Computed values

| Compound | Space group | Case | Theory | Result |
|---|---|---|---|---|
| Mn-Fe-Zn compound MnFeZn4 | P4/mmm | - | LDA | N(E) within ~0.2 eV of EF 0.568 states/eV per atom; spin polarization near the Fermi level -23.86 %; largest local magnetic moment (spin contribution) 2.770 μ_B |
| Mg-Hf-Zn-Ga compound MgHfZnGa | Pmmm | on the lattice of MgTiZnGa | PBEsol | lowest zone-center optical phonon frequency (negative if imaginary) 133.8 1/cm |